{"formula": "polar o-phase (Pca21) Hf₀.₅Zr₀.₅O₂ (111) film with 6 layers of metal ions and vacuum on both sides", "case": "polar axis c, Hf and Zr in alternate planes, 1×2 cell, with 2 × (OH⁻ added on the positive face and H⁺ added on the negative face), doped with 1 Si for Hf per 91 Å² cell, dopants in the outermost cation layer at the polarization's positive face", "xc": "r2SCAN+rVV10", "remark": "not checked against measurements; includes a lasting rearrangement of the host; sensitive to the arrangement of H", "doping-induced shift of the vacuum level at the positive polar face relative to that at the negative polar face [eV]": -0.08}